Q: What does DFT (PBEsol) give for Ru<sub>7</sub>Co<sub>3</sub> intermetallic (space group P-6m2)?
A: The ΔH<sub>f</sub> is 0.09 eV/atom.

Task: estimate the DFT (PBEsol) result for TlAsTe<sub>2</sub> (space group R3m).
Answer: ΔH<sub>f</sub> -0.10 eV/atom

Task: estimate the DFT (r2SCAN) result for the (010) face of tin selenide (Sn<sub>5</sub>Se<sub>6</sub>) (space group C2/m) (18.4 Å thick layer).
Answer: density of states within about 0.2 eV of the Fermi energy 0.205 states/eV per atom

Task: estimate the DFT (PBEsol) result for yttrium silver silicide (Y<sub>3</sub>Ag<sub>2</sub>Si<sub>4</sub>) (space group C2/m).
Answer: density of states within about 0.4 eV of the Fermi energy 0.377 states/eV per atom

Task: estimate the hybrid DFT (HSE06) result for the (001) surface of LiYF4 (space group I41/a) (13.3 Å film).
Answer: surface energy per unit area 0.68 J/m2

Q: What does DFT (PBEsol) give for Au replacing Cu (6-fold site) in SrPtCu<sub>4</sub> intermetallic (space group P-6m2) (sublattice concentration 1/24)?
A: The density of states within about 0.4 eV of the Fermi energy is 0.294 states/eV per atom.

Q: What does hybrid DFT (HSE06) give for chromium silver sulfide (Cr<sub>2</sub>AgS<sub>4</sub>) (space group C2/m)?
A: The density of states within about 0.2 eV of the Fermi energy is 0.261 states/eV per atom, the spin polarization near E<sub>F</sub> is 62.53 % and the highest spin magnetic moment among all atomic sites is 2.838 μB.

Task: estimate the HISS+SOC result for the (010) surface of Cs2BaCd2Se4 (space group C2/m) (6.7 Å film).
Answer: computed min. direct gap 1.445 eV

Task: estimate the hybrid DFT (HSE06) result for Ca4PoTe3 (space group Pm-3m).
Answer: density ρ 4.716 g/cc, average nearest-neighbor distance 3.211 Å, cell length a 6.422 Å, average distance between Po and its 6 nearest neighbours 3.211 Å and average distance between Te and its 6 nearest neighbours 3.211 Å

Q: What does HISS give for the (001) face of Ni<sub>2</sub>Cu<sub>13</sub> intermetallic (space group P-1) (13.9 Å thick layer)?
A: The computed energy gap is 0.00 eV.

Task: estimate the DFT (r2SCAN) result for Ta replacing Hf in Hf<sub>2</sub>NbMo<sub>3</sub> intermetallic (space group R-3m) (sublattice concentration 1/8).
Answer: density of states within about 0.4 eV of the Fermi energy 0.583 states/eV per atom

Q: What does HSEsol give for the (110) face of Ba<sub>2</sub>MgBi<sub>2</sub> intermetallic (space group Cmc2<sub>1</sub>) (9.6 Å thick layer)?
A: The ionization potential (IP) is 3.09 eV.

Task: estimate the DFT (PBEsol) result for S substituting for O (next to 1 Ge and 1 Hf) in Sr3HfGe2O9 (space group P-3m1) (1 in 27).
Answer: energy of substitution 4.29 eV

Q: What does r2SCAN-L give for Cd<sub>2</sub>SnPbP<sub>3</sub>Sb (space group P1)?
A: The average volume per atom is 28.6 Å³ per atom.

Task: estimate the DFT (r2SCAN) result for Sr2CaLaTe4 (space group P2/m).
Answer: density ρ 5.088 g/cc, average nearest-neighbor distance 3.251 Å, cell length a 8.033 Å, length of lattice vector b 4.618 Å, c-axis length 8.063 Å and lattice parameter β (conventional cell) 109.4 deg

Task: estimate the r2SCAN-L result for Au replacing Ir in Mg<sub>3</sub>Ir<sub>2</sub>Cu intermetallic (space group C2/m) (sublattice concentration 1/8).
Answer: density of states within about 0.4 eV of the Fermi energy 0.290 states/eV per atom